Simulation summary

Formula & Symmetry & System & Method & Remark & Result \\
\hline
Li2PbF6 & R3 & neutral Li interstitial, 36-atom cell, from the pure elements & PBEsol & - & formation energy E$_f$ -3.72 eV \\
NbAs2 & C2/m & (100) surface, 4.1 Å film & SCAN & doubtful: it includes the strain energy of another functional's geometry & surface energy γ 1.15 J/m^2 \\